Task: estimate the r²SCAN+rVV10 result for tetragonal HgCsBr₂ [I-42m].
Answer: electrons per atom (filled shells, Cs 5p) 6.0, band centre from the valence band top (filled shells, Cs 5p) -7.64 eV, electrons per atom (filled shells, Hg 5d) 10, band centre from the valence band top (filled shells, Hg 5d) -6.25 eV, electrons per atom (filled shells, Br 4p) 5.7 and band centre from the valence band top (filled shells, Br 4p) -2.03 eV

Task: estimate the r²SCAN result for FeCoGaAl [Pmmm].
Answer: electrons per atom (filled shells, Ga 4p) 2.5, band centre from the Fermi level (filled shells, Ga 4p) -4.36 eV, electrons per atom (filled shells, Al 3p) 2.3 and band centre from the Fermi level (filled shells, Al 3p) -4.34 eV

Q: What does r²SCAN+rVV10 give for monoclinic UPa₂Na₂Se₆ [C2/m]?
A: The electrons per atom (filled shells, Se 4p) is 4.5 and the band centre from the valence band top (filled shells, Se 4p) is -3.58 eV.

Task: estimate the r²SCAN+U result for trigonal PuRhMgO₆ [P-31c].
Answer: electrons per atom (filled shells, Rh 4d) 7.1, band centre from the valence band top (filled shells, Rh 4d) -2.88 eV, electrons per atom (filled shells, Pu 6d) 1.6, band centre from the valence band top (filled shells, Pu 6d) -4.72 eV, electrons per atom (filled shells, Pu 5f) 4.7 and band centre from the valence band top (filled shells, Pu 5f) -2.56 eV